Calculated properties

Within DFT (PBEsol), Br replacing S (next to 1 Cd and 3 Hg) in MgCdHg₆S₈ (magnesium cadmium mercury sulfide) [P4̄2m, No. 111] (1 of 16 replaced) is found to have a substitution energy of -0.04 eV. Si replacing As in MgPt₅As (magnesium platinum arsenide) [P4/mmm, No. 123] (1 of 4 replaced) was studied in DFT (r2SCAN), where its substitution energy equals -1.09 eV. The (112̄0) facet of BaRhPd₂Ga₄ intermetallic [R3̄m, No. 166] (10.6 Å thin film) was studied in MACE-MPA-0 (machine-learned potential), where its surface energy γ equals 0.75 J/m². YMnCo₄ intermetallic [F4̄3m, No. 216] was studied in PBEsol+DMFT, where its maximum long-time d-shell magnetic moment in the paramagnetic phase equals 3.843 μB and its largest instantaneous d-shell magnetic moment equals 3.943 μB. Within DFT (PBEsol), Ca₄MgCo₃S₈ (calcium magnesium cobalt sulfide) [Fmm2, No. 42] is found to have a net magnetic moment μ of 0.10 Bohr magnetons per atom. A neutral Ta-on-Sr antisite (site 1 of 2) in Sr3TaTi2O9 [P-3m1] (45-atom cell) was studied in DFT (r2SCAN), where its average outward breathing displacement of the defect's nearest neighbours equals 0.004 Å and its displacement d_max of the most displaced host atom equals 0.312 Å. Within hybrid DFT (HSE06), the (10-10) surface of Zr2N [P-3m1] (14.1 Å film) is found to have a DOS within ~0.2 eV of EF of 0.714 states/eV per atom. Ta₅Ru intermetallic [P4/mmm, No. 123] was studied in hybrid DFT (HSE06), where its DOS within ~0.2 eV of EF equals 0.569 states/eV per atom.